Simulation summary

We ran DFT (r2SCAN) on beryllium silicon nitride [P4₁2₁2, tetragonal] and found that its ΔEf is -1.37 eV atom⁻¹. We ran r2SCAN+rVV10 on Cs3Al2H3F6 [R-3c] and found that its volume is 16.6 Å³/atom.